Calculations on (110) cleavage of indium monoantimonide (space group F4̄3m, cubic) (both surfaces In–Sb terminated, initial interplanar distance 2.32 Å at the cleavage plane) with PBEsol on rescaled r2SCAN geometries (remark: not checked against measurements) yield a relaxed cleavage energy (sum over both faces, 1×1 cell) of 0.884 J/m^2, a rigid W_sep (both faces together, unrelaxed) of 1.546 J/m^2 and a peak cohesive stress in unrelaxed cleavage, approximated by the stress at r2SCAN's peak-stress opening of 9.58 GPa.

With RPBE on rescaled r2SCAN geometries, we obtain for (100) cleavage of IrAl (space group Pm3̄m, cubic) (cleaved with a step, in-plane cell dimensions 4.23 × 4.23 Å) (remark: not checked against measurements) a relaxed W_sep (two-surface total, lowest-energy r2SCAN geometry found) of 4.11 J/m^2.

With RPBE on rescaled r2SCAN geometries, we obtain for (001) cleavage of indium metal (space group I4/mmm, tetragonal) (body-centred tetragonal structure, cut between atomic planes 2.52 Å apart) (remark: not checked against measurements; in r2SCAN the structure is unstable, or nearly so, even before it's strained) a relaxed cleavage energy (sum over both faces, 1×1 cell) of 0.547 J/m^2, a rigid W_sep (both faces together, unrelaxed) of 0.550 J/m^2 and a peak cohesive stress in unrelaxed cleavage, approximated by the stress at r2SCAN's peak-stress opening of 3.38 GPa.

Calculations on (111) cleavage of zirconium(IV) carbide (space group Fm3̄m, cubic) (cleaved between atomic layers 1.36 Å apart, one surface Zr-terminated and the other C-terminated) with r2SCAN+rVV10 on r2SCAN geometries (remark: not checked against measurements; may depend on the slab's thickness; r2SCAN probably overstates the clean faces' magnetism) yield a relaxed cleavage energy (sum over both faces, 1×1 cell) of 9.20 J/m^2.

Calculations on brittle cleavage along a (111) sheet of Pd solutes occupying Cu lattice sites in copper (space group Fm3̄m, cubic) (4.52 Pd atoms/nm² (1 per 4 primitive surface cells), charge-neutral supercell, cleaved between atomic layers 2.06 Å apart) with r2SCAN meta-GGA (remark: not checked against measurements) yield a relaxed W_sep (total for the two surfaces) of 3.04 J/m^2.

With PBEsol on rescaled r2SCAN geometries, we obtain for (100) cleavage of gallium sesquioxide (space group C2/m, monoclinic) (β-Ga2O3 structure, b < c < a, β = 104°, cleaved between atomic layers 1.83 Å apart, both surfaces O-terminated) (remark: not checked against measurements) a relaxed cleavage energy (sum over both faces, 1×1 cell) of 1.197 J/m^2, a rigid W_sep (both faces together, unrelaxed) of 1.637 J/m^2 and a peak cohesive stress in unrelaxed cleavage, approximated by the stress at r2SCAN's peak-stress opening of 15.4 GPa.

Calculations on brittle cleavage along a (0001) sheet of Mg solutes occupying Co lattice sites in cobalt metal (space group P6₃/mmc, hexagonal) (4.78 Mg atoms/nm² (1 per 4 primitive surface cells), charge-neutral supercell, cleaved between atomic layers 1.98 Å apart) with r2SCAN+rVV10 on rescaled PBEsol geometries (remark: not checked against measurements) yield a relaxed W_sep (total for the two surfaces) of 3.80 J/m^2.

With r2SCAN meta-GGA, we obtain for brittle cleavage along a (111) sheet of Ga solutes occupying Al lattice sites in aluminium (space group Fm3̄m, cubic) (3.63 Ga atoms/nm² (1 per 4 primitive surface cells), charge-neutral supercell, cleaved between atomic layers 2.30 Å apart) (remark: not checked against measurements) a relaxed W_sep (total for the two surfaces) of 1.737 J/m^2.

Calculations on (111) cleavage of cadmium(II) telluride (space group F4̄3m, cubic) (stepped cut, 9.27 Å × 9.27 Å cell with a cell angle of 60°) with r2SCAN meta-GGA (remark: not checked against measurements; may depend on the slab's thickness) yield a relaxed W_sep (two-surface total, lowest-energy r2SCAN geometry found) of 0.758 J/m^2.

Calculations on cleavage on the (111) plane of RhAl (space group Pm-3m) (with a stepped cut in a cell of 4.21 × 7.29 Å) with RPBE on rescaled r2SCAN geometries (remark: not checked against measurements) yield a relaxed W_sep (two-surface total, lowest-energy r2SCAN geometry found) of 3.94 J/m^2.

With r2SCAN+rVV10 on r2SCAN geometries, we obtain for (011̄2) cleavage of aluminium nitride (space group P6₃mc, hexagonal) (wurtzite structure, a corrugated cut whose sides interlock by 0.61 Å, with N outermost on both sides) (remark: not checked against measurements; may depend on the slab's thickness) a relaxed cleavage energy (sum over both faces, 1×1 cell) of 7.99 J/m^2.

With r2SCAN meta-GGA, we obtain for brittle cleavage along a (111) sheet of Si solutes occupying Pt lattice sites in platinum (space group Fm3̄m, cubic) (3.72 Si atoms/nm² (1 per 4 primitive surface cells), charge-neutral supercell, cleaved between atomic layers 2.27 Å apart) (remark: not checked against measurements; a lower, probably false magnetic state was set aside) a relaxed W_sep (total for the two surfaces) of 3.01 J/m^2.

With PBEsol on rescaled r2SCAN geometries, we obtain for (101̄1) cleavage of silicon(IV) oxide (space group P3₁21, trigonal) (low-quartz structure, puckered cut whose two faces mesh to a depth of 0.76 Å, O atoms topmost on each) (remark: not checked against measurements; the slab may have begun to change phase, so it may depend on the thickness; the indices depend on the axes' setting, which may be turned 180° about c from the usual one) a relaxed cleavage energy (sum over both faces, 1×1 cell) of 1.973 J/m^2.

Calculations on cleavage on the (111) plane of RuAl (space group Pm-3m) (with a stepped cut in a cell of 4.22 × 7.30 Å) with r2SCAN meta-GGA (remark: not checked against measurements; r2SCAN probably overstates the clean faces' magnetism) yield a relaxed W_sep (two-surface total, lowest-energy r2SCAN geometry found) of 5.67 J/m^2.

Calculations on (100) cleavage of carbon (space group Fd3̄m, cubic) (interlayer spacing 0.89 Å at the cleavage plane) with r2SCAN+rVV10 on r2SCAN geometries (remark: not checked against measurements) yield a relaxed cleavage energy (sum over both faces, 1×1 cell) of 18.49 J/m^2, a rigid W_sep (both faces together, unrelaxed) of 19.22 J/m^2 and a peak cohesive stress in unrelaxed cleavage, approximated by the stress at r2SCAN's peak-stress opening of 223.4 GPa.

With PBEsol on rescaled r2SCAN geometries, we obtain for (010) cleavage of hafnium disilicide (space group Cmcm, orthorhombic) (C49 structure, axes c < a < b, with a stepped cut in a cell of 3.64 × 7.31 Å) (remark: not checked against measurements) a relaxed W_sep (two-surface total, lowest-energy r2SCAN geometry found) of 3.75 J/m^2.